Simulation summary

single Ru adatom on Ta(110) with Pd in a quarter of its top layer; r2SCAN+rVV10 (remark: the added element's arrangement is assumed); nearest-neighbour distance to Ta at the preferred adsorption site: 2.41 angstrom; vertical distance above the outermost atom of the clean surface, at the minimum-energy site: 1.69 angstrom; QTAIM (Bader) charge at the minimum-energy site: -0.88 e; Hirshfeld spin moment (absolute value) of the adsorbed atom at its global-minimum adsorption site: 0.00 Bohr magnetons
In2O3(111) (bixbyite, initially clean) + 4.5 H(ads) per nm², lateral cell area of 1.78 nm²; rev-vdW-DF2//r2SCAN+rVV10 (remark: a rebuilt layer, which a real surface needn't reach; electrons probably enter the slab's conduction band, so it's sensitive to the cell and method); E_vac(modified) − E_vac(unmodified), each relative to the potential deep in the slab: -0.86 eV
freestanding ZrO2 membrane with (110) faces and 8 cation layers, derived from the polar oIII polymorph (Pca2_1), polarization axis c, +1.5% applied biaxial strain, adsorbate-free; r2SCAN+rVV10 (remark: not checked against measurements); avg. bond length (cation layer no. 1 from the surface, top/bottom avg.): 2.079 angstrom; avg. bond length (cation layer no. 2 from the surface, top/bottom avg.): 2.152 angstrom; avg. bond length (cation layer no. 3 from the surface, top/bottom avg.): 2.152 angstrom; avg. bond length (cation layer no. 4 from the surface, top/bottom avg.): 2.158 angstrom
anatase cell of 16 TiO2 units with 1 Sc and 1 Ta occupying Ti positions, lowest arrangement found, stress-free, space group Pmm2, the ideal anatase cell's axes a ≤ b, single domain at 0 K and fixed strain; r2SCAN+rVV10 with PBEsol's Born charges and ε∞ (remark: this method missed its lab check); average static permittivity ⟨εs⟩: 52.3; static εr (E ∥ a): 71.4; static permittivity in the b direction: 60.7; zero-frequency relative permittivity for E ∥ c: 24.8
interstitial F in amorphous In-Ga-Zn oxide (In:Ga:Zn = 2:2:1), at a site where it rests at charge -1 as a fluoride ion, with F bonded to In at 2.12 Å, In at 2.18 Å, In at 2.60 Å, Fermi level at the conduction band minimum, against ½F2; HISS (remark: a learned potential made the glass; not checked against measurements; one site in one model); formation energy at charge -1: -3.55 eV
P21/c monoclinic phase of ZrO2 with Ga dopants on 6.25% of cation sites and Nb co-dopants on 6.25%, zero stress, one Zr28Ga2Nb2O64 special quasirandom structure (SQS); r2SCAN+rVV10 (remark: not checked against measurements); smallest pseudocubic lattice constant: 5.110 angstrom; intermediate axis length of the pseudocubic unit cell: 5.178 angstrom; longest edge of the pseudocubic cell: 5.308 angstrom
the gas-phase reaction Al(iPr)3 + NH3 → Al(iPr)2(NH2) + C3H8; ωB97M-V//PBE0-D3(BJ) (remark: not checked against measurements); enthalpy change of the reaction at 298 K: -118.7 kJ/mol; Gibbs free energy change of the reaction at 298 K and 1 bar: -120 kJ/mol; Gibbs free energy change of the reaction at 500 K and 1 bar: -123 kJ/mol; Gibbs free energy change of the reaction at 700 K and 1 bar: -126 kJ/mol
an extra Au atom in amorphous TiSi, relaxed from the largest voids, mean over sites; PBEsol on r2SCAN geometries (remark: not checked against measurements; a learned potential made the glass); formation energy in the Au-rich limit (bulk Au reference): 0.42 eV
gas-phase dissociation MoCl(NCMe)2⁻ (rearranged) → MoCl(NCMe)⁻ + MeCN, NCMe: acetonitrile; ωB97M-V//ωB97X-D3(BJ) (remark: not checked against measurements; spin-contaminated); fragmentation energy at 0 K: 1.53 eV
HfO2 in the polar orthorhombic Pca2_1 structure with Y replacing 6.25% of the cations and O vacancies on 1.56% (compensating) and 1.56% (uncompensated) of the O sites, cell relaxed to zero stress, single Hf30Y2O62 SQS, all units switched together via the tetragonal structure; HSE06 on r2SCAN+rVV10 geometries (remark: not checked against measurements); transition-state energy for polarization switching, relative to the initial polar state: 66.9 meV per formula unit
gaseous TeH(tBu), name: (tert-butyl)hydridotellurium; ωB97M-V//ωB97X-D3(BJ); weight of Te-centered 5p orbitals in the fragmented anion's excess-electron orbital: 94 %; weight of C-centered 2p orbitals in the fragmented anion's excess-electron orbital: 4 %; RMS radius of the excess-electron orbital in the fragmented anion: 1.9 angstrom
a-Ta2O5 with a surface OH coverage of 4.7 per nm², dichlorobis(cyclopentadienyl)hafnium adsorbed, lateral cell area: 1.27 nm²; transition-state theory on ωB97M-V//r2SCAN+rVV10 (remark: not checked against measurements; one patch of a glass that a learned potential made; the slab has a lower form); Arrhenius desorption activation energy of the intact molecule at 250 °C: 1.50 eV; lg(k_des/s⁻¹), molecular desorption, T = 150 °C: 0.5; lg(k_des/s⁻¹), molecular desorption, T = 250 °C: 3.9; lg(k_des/s⁻¹), molecular desorption, T = 350 °C: 6.2; lg(k_des/s⁻¹), molecular desorption, T = 450 °C: 7.9